Simulation summary

* Cu₃Co₄Ni₅ in No. 25, at 10 GPa: r²SCAN magnetization M 0.88 μB per atom
* Zr₂FeIr₂CoAl₂ in No. 115, on the lattice of Ti2FeIr2CoAl2: HSE magnetization M 0.12 μB per atom
* Ba₂MnB₂O₆ in No. 12, spins alternating (110) planes: HSE magnetization M 0.00 μB per atom
* MnRhCl6 in C2, spins 120° spiral: LDA+U magnetization M 0.00 μB per atom
* MnRh₂In in No. 123, -2% biaxial strain in the (001) plane: WC magnetization M 1.09 μB per atom
* Co₂Pd₂Ni₃ in No. 8: GGA-PBEsol magnetization M 0.90 μB per atom
* MnPtCu₂ in No. 123, at 10 GPa: HISS magnetization M 1.19 μB per atom
* Ti4CoCu in P4/mmm: SCAN+rVV10 magnetization M 0.13 μB per atom
* HfTiIr₂Co₂Ga₂ in No. 115, on the lattice of HfMnIr2Co2Ga2: r²SCAN magnetization M 0.25 μB per atom
* Ag₂Mn₂TiSe₆ in No. 162: r²SCAN magnetization M 0.73 μB per atom
* Ba₂LaIrO₆ in No. 12, +1% biaxial strain in the (001) plane: GGA-PBEsol magnetization M 0.20 μB per atom
* IrIn₂BiO₈ in No. 65, +0.8% biaxial strain in the (001) plane: vdW-DF2 magnetization M 0.13 μB per atom
* HfZr₂VN₄ in No. 8, -1.5% uniaxial strain along [100]: HISS magnetization M 0.00 μB per atom
* Cd4MnPd5 in P4/mmm, spins alternating (001) planes: GGA-PBEsol magnetization M 0.00 μB per atom
* Ba₄TiSn₂RuO₁₂ in No. 166: BEEF-vdW magnetization M 0.10 μB per atom
* HfTi₂Cr₂N₅ in No. 160, -2.4% biaxial strain in the (10-10) plane: r²SCAN magnetization M 0.45 μB per atom
* PbCoS2 in P4/nmm: HSE magnetization M 0.25 μB per atom
* orthorhombic perovskite ScVO₃, +1% uniaxial strain along [010], other dimensions held: r²SCAN magnetization M 0.40 μB per atom
* V5MnFe4 in P4/mmm, +3% biaxial strain in the (001) plane, other dimensions held: GGA-PBEsol magnetization M 0.30 μB per atom
* Ni₂Si in No. 225, on the lattice of Pd2Si: GGA-PBEsol magnetization M 0.00 μB per atom
* Nb₄VC₄ in No. 87, on the lattice of Nb4ZrC4: r²SCAN magnetization M 0.18 μB per atom
* Co₅Ge₃ in No. 65: LDA magnetization M 0.00 μB per atom
* Pb₃NiN₂O in No. 123: r²SCAN magnetization M 0.20 μB per atom
* Ni2CoCuIn2 in P3m1: vdW-DF2 magnetization M 0.10 μB per atom
* Heusler ScCo₂Sn: SOGGA magnetization M 0.26 μB per atom; vs observed: saturation moment per atom = 0.255 μB (at 4.2 or 5 K)
* KFeSe₂ in No. 15, -0.75% biaxial strain in the (001) plane: TASK magnetization M 0.00 μB per atom
* Hf₃TaMn₄ in No. 123: GGA-PBEsol (remark: doubtful) magnetization M 0.12 μB per atom
* CrPt2Al in P4/mmm, on the lattice of CrPt2Ga: MS2 magnetization M 0.00 μB per atom
* SnReS4 in C2/m, at 6 GPa: optB86b-vdW magnetization M 0.00 μB per atom
* NpBr₄ in No. 141, +2.25% biaxial strain in the (100) plane: OFR2 magnetization M 0.60 μB per atom
* BaAl2V2O8 in P-3: r²SCAN magnetization M 0.15 μB per atom
* Co2PtNi in Amm2, -4.5% biaxial strain in the (100) plane: r²SCAN magnetization M 1.23 μB per atom